Calculated properties

Formula; Symmetry; Case; Theory; Remark; Net magnetic moment [μB per atom]; measured
DyTi2InGa3; Fmm2; +3.6% shear strain between [001] and [010]; PBEsol; doubtful: the cells may be in different spin or electronic states, so their differences needn't come from the stated change; 0.66; -
TaNb2Co8Al; R3m; +1% uniaxial strain along [0001]; SCAN; doubtful; 0.82; -
Ce2Ru2Al2C; C2/m; -; r2SCAN; -; 0.24; -
MnCr3Pt12; Im-3m; -; LDA; -; 0.74; -
α-NiMoO4; -; +2.4% biaxial strain in the (100) plane; v2-sregTM; -; 0.33; -
Co2Ga2Se5; P-3m1; -; optB88-vdW; -; 0.23; -
Sr2FeNbO6; C2/m; -; SOGGA; not the ground state; 0.48; -
MnIn2AlO6; R3; -; r²SCAN-L; -; 0.40; -
1T-VTe2; -; +3% biaxial strain in the (0001) plane; r²SCAN+rVV10; -; 0.46; -
MgVF6; C2/m; C2/m order with 100% unlike pairs; HSE06; -; 0.12; -
FeSi; P21/c; -; MS2; -; 0.45; FeSi (phase not stated): saturation moment per atom = 0.1 μB (5 K, disordered alloy, per Fe atom, magnetisation measurements)
CoIrCuZn; F-43m; -; PBEsol; -; 0.53; -